rhombohedral lanthanum aluminate in R3̄c, Ge atom occupying an Al lattice site, 1 out of 8; DFT-PBEsol; lattice parameter a: 5.352 Å; c: 13.09 Å; average of the 6 shortest interatomic distances from the doping site: 1.880 Å; per-atom volume change ΔV/V_0: 0.313 %
cubic aluminum phosphide; DFT-PBE; V/N: 20.9 Å³ per atom
PdPb₂ in I4/mcm, Pt atom occupying a Pd lattice site, doped with 25% platinum; DFT-r2SCAN; lattice parameter a: 6.952 Å; c: 5.895 Å; average of the 10 shortest interatomic distances from the doping site: 2.979 Å; per-atom volume change ΔV/V_0: 0.161 %
MoNbAs₂ (101̄0) surface in P3̄m1, thickness t = 8.6 Å; RPBE; electronic density of states near the Fermi level (within about 0.2 eV): 0.761 states/eV per atom
HfTi3 in P63/mmc, (0001) surface, 4.7 Å film; DFT-r2SCAN; vacuum work function: 4.03 eV
ThAgPO in P4/nmm, (100) surface, 7.9 Å film; DFT-r2SCAN; electron affinity (EA): 3.00 eV
CoAu in P4/mmm; DFT-r2SCAN; electronic density of states near the Fermi level (within about 0.4 eV): 0.634 states/eV per atom; spin polarization P close to the Fermi level: -57.31 %; largest atomic spin magnetic moment: 2.109 μB; ΔH_mix from the Fm3̄m end members Au and Co: 234.0 meV atom⁻¹
Ti₂CoAl₃ (110) surface in P4mm, thickness t = 8.2 Å; DFT-PBEsol; mean NN distance: 2.539 Å; film thickness measured between the outermost atomic centers: 6.676 Å; minimum nearest-neighbour distance: 2.331 Å
In₂GaAs₃ (100) surface in I4̄m2, thickness t = 4.2 Å; DFT-PBEsol; γ_surf: 0.48 J m⁻²
ordered W₀.₅Mo₀.₅ (010) surface in Cmmm, thickness t = 9.0 Å; r²SCAN+rVV10; vacuum work function: 4.88 eV
FePtSi₂ in P2₁; DFT-PBEsol; lowest zone-center optical phonon frequency (negative if imaginary): 89.15 cm-1
hexagonal pentatantalum trisilicide in P6₃/mcm, neutral Ta-site vacancy (8-fold site), simulation box of 32 atoms; DFT-PBEsol; electronic density of states near the Fermi level (within about 0.4 eV): 0.665 states/eV per atom